We ran PBEsol ΔSCF on r²SCAN+rVV10 geometries on a Hf atom (in C6H16HfN2; bonded to 2 N, and to 3 O of the surface) of the adsorbed product of the step O-H* + O-Hf(NEtMe)3* → (O)2Hf(NEtMe)2* + HNEtMe (earlier: Hf(NEtMe)4 binds at O-H and loses NEtMe as HNEtMe) on hydroxylated monoclinic HfO2(001), with 7.6 bridging OH per nm² (coverage 0.95 per nm²) (remark: not checked against measurements; the product may have lower forms; less sure for a transition metal in a compound) and found that its ΔBE(Hf 4f7/2) vs. Hf bonded to 4 N in Hf(NEtMe)4(g) is 0.66 eV.